Within DFT (LDA), MnPd [#123] (+1.5% axial strain along [001] at fixed cross-section) is found to have a density of electronic states g(E) within roughly 0.4 eV on either side of the Fermi level of 0.584 states/eV per atom and a maximum local spin moment of 3.710 Bohr magnetons. Experiment gives unstrained MnPd (CuAuI type, P4/mmm) an ordered moment of 4.4 μB (for Mn, 298 K, neutron diffraction).
Within BLYP, Ir<sub>5</sub>Co [#38] (magnetic ordering: 90° spiral) is found to have a density of electronic states g(E) within roughly 0.4 eV on either side of the Fermi level of 1.434 states/eV per atom and a maximum local spin moment of 1.558 Bohr magnetons.
Within DFT (r2SCAN), Ta3Ge [I-4] is found to have a density of electronic states g(E) within roughly 0.4 eV on either side of the Fermi level of 0.598 states/eV per atom, a VRH shear modulus G of 79.22 GPa, a Young's modulus (Voigt–Reuss–Hill average) of 211.2 GPa, a second-order elastic constant C<sub>11</sub> of 296.9 GPa, a second-order elastic constant C<sub>12</sub> of 190.3 GPa and a second-order elastic constant C<sub>13</sub> of 138.4 GPa.
Within DFT (r2SCAN), V<sub>6</sub>Ru<sub>7</sub> [#166] (uniaxial strain ∥ [0001]: +1.5%) is found to have a density of electronic states g(E) within roughly 0.4 eV on either side of the Fermi level of 1.021 states/eV per atom, a strain-induced change in total energy of 2.457 meV atom⁻¹ and a uniaxial stress σ (positive in tension) of 4.470 GPa.
Within hybrid DFT (HSE06), CoPt3Al12 [P4/mmm] (-0.75% biaxial strain in the (001) plane) is found to have a density of electronic states g(E) within roughly 0.4 eV on either side of the Fermi level of 0.301 states/eV per atom.
VCo<sub>3</sub> [#194] (ε<sub>biax</sub> = -2% in the (10-10) plane) was studied in r2SCAN+rVV10, where its density of electronic states g(E) within roughly 0.4 eV on either side of the Fermi level equals 0.776 states/eV per atom, its strain-induced change in total energy equals 16.04 meV atom⁻¹ and its mean in-plane stress (negative in compression) equals -12.79 GPa.
Within DFT-PBEsol, Hf<sub>4</sub>ZrMn<sub>5</sub> [#123] (NM calculation) (remark: doubtful) is found to have a density of electronic states g(E) within roughly 0.4 eV on either side of the Fermi level of 1.489 states/eV per atom.
Mg4Cd3Se5Te2 [R3m] was studied in DFT-PBEsol, where its density of electronic states g(E) within roughly 0.4 eV on either side of the Fermi level equals 0.112 states/eV per atom.
Ti<sub>6</sub>ZnSn [#123] (-3% axial strain along [001] at fixed cross-section) was studied in DFT-PBEsol, where its density of electronic states g(E) within roughly 0.4 eV on either side of the Fermi level equals 1.245 states/eV per atom, its strain-induced change in total energy equals 9.313 meV atom⁻¹ and its uniaxial stress σ (positive in tension) equals -4.843 GPa.
CoCu3 [Pm-3m] (spins tetrahedral) was studied in DFT (r2SCAN), where its density of electronic states g(E) within roughly 0.4 eV on either side of the Fermi level equals 0.476 states/eV per atom and its maximum local spin moment equals 1.866 Bohr magnetons.
W<sub>3</sub>VSe<sub>8</sub> [#187] (ε<sub>biax</sub> = -1.6% in the (10-10) plane) was studied in rev-vdW-DF2, where its density of electronic states g(E) within roughly 0.4 eV on either side of the Fermi level equals 0.208 states/eV per atom, its spin polarisation near the Fermi level equals -10.71 %, its maximum local spin moment equals 0.795 Bohr magnetons, its strain-induced change in total energy equals 4.201 meV atom⁻¹ and its mean in-plane stress (negative in compression) equals -2.043 GPa.
Within DFT (r2SCAN), FeCoAl4O8 [F-43m] (remark: not the ground state) is found to have a density of electronic states g(E) within roughly 0.4 eV on either side of the Fermi level of 0.237 states/eV per atom, a spin polarisation near the Fermi level of -100 % and a maximum local spin moment of 3.389 Bohr magnetons.
Within OFR2, IrFeBi<sub>2</sub>O<sub>8</sub> [#65] is found to have a density of electronic states g(E) within roughly 0.4 eV on either side of the Fermi level of 0.463 states/eV per atom, a spin polarisation near the Fermi level of -42.13 % and a maximum local spin moment of 3.671 Bohr magnetons.
WFeCo<sub>6</sub> [#139] (lattice fixed to that of WFeIr<sub>6</sub>) was studied in hybrid DFT (HSE06) (remark: doubtful: the cell isn't fully relaxed), where its density of electronic states g(E) within roughly 0.4 eV on either side of the Fermi level equals 0.419 states/eV per atom, its spin polarisation near the Fermi level equals -16.02 % and its maximum local spin moment equals 3.607 Bohr magnetons.
ZrV2WN2 [I-4m2] was studied in r2SCAN+SOC, where its density of electronic states g(E) within roughly 0.4 eV on either side of the Fermi level equals 0.473 states/eV per atom.
Within r2SCAN-L, Ti<sub>4</sub>NbMo<sub>3</sub>Fe<sub>4</sub> [#10] is found to have a density of electronic states g(E) within roughly 0.4 eV on either side of the Fermi level of 1.064 states/eV per atom.